HSE06 on r2SCAN geometries gives rutile GeO2 (P42/mnm) with Ta on 4.17% of the Ge sites (1.5×10²¹ cm⁻³) (periodic array of neutral dopants, at the undoped r2SCAN lattice, no spin-orbit coupling) (remark: not checked against measurements) an rms electron–defect scattering matrix element of the dopant multiplied by supercell volume Ω, for q = 0.73 Å⁻¹ at 1.54 eV from the conduction band edge of 30 eV Å³. r2SCAN gives an O atom (bonded to 2 Ga and 1 Zn; 3.19 Å from the defect) at an O vacancy (charge +2; the missing O was bonded to 2 Ga and 1 Zn; nearest metals Ga at 2.0 Å, Ga at 2.4 Å, Zn at 2.7 Å, Ga at 3.5 Å and Ga at 3.7 Å) in amorphous Ga-Zn oxide (Ga:Zn = 1:1) (remark: not checked against measurements; a learned potential made the glass; without the cell's charged background, about 0.2 eV higher per unit of positive charge; with the core hole its sign may differ) an initial-state contribution to the O 1s binding energy shift from the average over O atoms in the defect-free film of 0.53 eV and a change in the atom's initial-state O 1s binding energy on introducing the defect of 0.28 eV. rev-vdW-DF2//r2SCAN+rVV10 gives the reaction O-H* + SiH3(NiPr2) → O-SiH3* + HNiPr2 (first ligand exchange) on OH-capped 4H-SiC(0001), one OH per top-layer Si atom (0.98 nm² cell) (remark: r2SCAN+rVV10 missed its lab check on barriers; a higher saddle may lie on the way; a lower path may exist; on the hexagonally stacked one of this polytype's two terraces; the by-product is still bonded) an energy barrier of the reverse surface reaction, from adsorbed products of 0.34 eV. HSE06 on r2SCAN geometries predicts that an O atom (bonded to 3 Zn at 1.88 to 1.94 Å) in amorphous In-Zn oxide (In:Zn = 1:5) (defect-free, quenched sample 6) (remark: such values missed their lab check; a learned potential made the glass; the sign means little, as η is near 1) has a ¹⁷O C_Q of -2.84 MHz. harmonic transition-state theory on rev-vdW-DF2 gives the surface step HCl* + O* → OH* + Cl* over Al/Ru-terminated RuAl(110) (remark: this method missed its lab check on barriers) a log10 of the forward rate constant in s⁻¹ at 200 °C, per site at unit coverages of 12.7, a log10 of the forward rate constant in s⁻¹ at 300 °C, per site at unit coverages of 12.7, a log10 of the forward rate constant in s⁻¹ at 400 °C, per site at unit coverages of 12.6 and a log10 k_b (s⁻¹ per site, unit coverages) at 300 °C of 4.8. rev-vdW-DF2 gives the band of the skeletal bend at Ru bonded to C and 9 Ru (mixed with the skeletal bend at CH2 bonded to C and three Ru; antisymmetric Ru-C stretch of CH2 bonded to C and three Ru; one mode per cell) at the reacting site before the step Et* → CH2=CH2* + H* (earlier: Et is adsorbed alone) on pristine Ru(0001) slab (1.0 nm² cell) (remark: not checked against measurements) an IR intensity per cell with the field normal to the surface of 0.0 km/mol. HSE06 on r2SCAN geometries predicts that an O atom (bonded to 3 In; 3.57 Å from the defect) at an O vacancy holding one H (charge +1; as H on metal; the missing O was bonded to 3 In and 1 Zn; nearest metals In at 2.0 Å, Zn at 2.2 Å, In at 2.2 Å, In at 2.7 Å and Zn at 3.3 Å) in amorphous In-Zn oxide (In:Zn = 2:1) (remark: such values missed their lab check; a learned potential made the glass) has a ¹⁷O C_Q of 2.12 MHz. r2SCAN gives interstitial hydrogen near the 4H-SiC(1-100)/SiO2 interface (1.8 Å into the 4H-SiC from interface 2, bonded to 1 Si at charge +1, bonded to 1 Si at charge -1) (remark: one site in one model; shallow levels aren't counted; includes a wider rearrangement of the stack; involves a charge that breaks a bond of the interface's own; the defect moves or rebonds away from this site) an equilibrium charge state for E_F = E_VBM of 4H-SiC of 1 e and a q(E_F = E_C), 4H-SiC of -1 e. PBEsol predicts that Sr/Zr co-substituted wurtzite GaN with cation-site fractions of 25% Sr and 25% Zr (stress-free, one quasi-random Ga24Sr12Zr12N48 cell, uniform polarization reversal through the layered hexagonal structure) (remark: not checked against measurements) has an energy barrier for polarization reversal of 173.5 meV per formula unit, an energy difference between the reversed and initial states at fixed dopant positions of -3.0 meV per formula unit and a P_s = ΔP/2 along the c axis of 97.9 μC/cm². PBE0-D3(BJ)//ωB97X-D3(BJ) gives the protonolysis reaction WH2(O)Cl2(g) + H2(g) → WH3(O)Cl(g) + HCl(g) (remark: the same calculation in ωB97M-V missed its lab check on transition metals' reaction enthalpies) a Δ_rH(298 K) of 90.6 kJ mol⁻¹. r2SCAN+rVV10 predicts that the reaction Zn-O + HCl → Zn-Cl + H-O of one molecule with one Zn-O bond in amorphous ZnSnO3 (at one 1.93 Å bond picked as typical, with the attacked Zn bonded to 4 O, and the leaving O to 3 Zn and 1 Sn at angles of 110°, 119° and 126° to the bond) (remark: this method missed its lab check on reaction energies; a learned potential made the glass; other bonds change too; the search is unsure in glasses with a metal; the molecule falls apart with no barrier; the attacked bond doesn't fully break; the energy may include a settling of the glass) has a reaction energy relative to the gas-phase molecule and the pristine glass (negative = exothermic) of 0.28 eV. r2SCAN gives an O atom (bonded to 3 In and 1 Zn; 3.00 Å from the defect) at an O vacancy with one H 2.5 Å away (charge -1; as H on metal; the missing O was bonded to 2 In and 2 Zn; the metals nearest to the vacant site are In at 1.6 Å, In at 1.9 Å, In at 2.5 Å, Zn at 2.5 Å and Zn at 2.8 Å) in amorphous mixed oxide of indium, gallium and zinc in the atomic proportions 5:1:6 (remark: not checked against measurements; a learned potential made the glass; it may ionize in a larger cell; metals trap two of the electrons, and in HSE06 such forms are almost never as stable as charge +1; includes a lasting rearrangement of the glass; without the cell's charged background, about 0.2 eV higher per unit of positive charge; with the core hole its sign may differ) an initial-state contribution to the O 1s binding energy shift from the average over O atoms in the defect-free film of 0.44 eV and a change in the atom's initial-state O 1s binding energy on introducing the defect of 0.04 eV. ωB97M-V//ωB97X-D3(BJ) gives the gas-phase dissociation Fe(CO)3(py)⁻ → Fe(CO)2(py)⁻ + CO (py: pyridine) (remark: not checked against measurements; spin-contaminated; a ground state's spin is unsure) a dissociation energy D_0 of 1.29 eV. r2SCAN with HSE06 band edges predicts that Au on Li's site in ferroelectric LiNbO3 (space group R3c) (in the growth that favours it most, with chemical potentials relative to the elements of 0 eV for Au and -3.24 eV for Li) (remark: not checked against measurements) has a formation energy in the +3 charge state with the Fermi level at the valence band maximum of -4.33 eV, a formation energy in the +2 charge state with the Fermi level at the valence band maximum of -2.34 eV, a formation energy in the +1 charge state with the Fermi level at the valence band maximum of 0.27 eV, a formation energy in the 0 charge state with the Fermi level at the valence band maximum of 2.57 eV and a defect formation energy E^f for a mid-gap Fermi level of 2.57 eV. RPBE on r2SCAN+rVV10 geometries predicts that a short-circuited Mo(110)/wurtzite Al0.67Sc0.33N(0001)/Mo(110) capacitor (8 cation planes thick, ordered alloy with zigzag chains of the rarer cation, bcc Mo strained to fit the film, abrupt single-domain model, with 1/3 N added for each outermost cation at its top interface) (remark: not checked against measurements; an electrode reconstructed; such voltages were far off in lab checks, mostly with the wrong sign) has a V_built-in (top-electrode minus bottom-electrode electron barrier, zero electric displacement) of 0.13 V. r2SCAN+rVV10//rev-vdW-DF2 gives the reaction Ni(tmeda)Cl* + Al(CH3)3Cl* → Ni(tmeda)(CH3)Cl* + Al(CH3)2Cl* on Al-terminated NiAl(100) (tmeda: tetramethylethylenediamine) (remark: this method puts whole depositions too far uphill; a bond is so stretched that an adsorbate may be little more than its pieces) a ΔE_r (each adsorbed species calculated separately) of 0.68 eV.